Computed values

DFT (r2SCAN) run on Mg₂HgTe₃ [P6₁, #169] finished: shear modulus = 13 GPa, Young's modulus = 35 GPa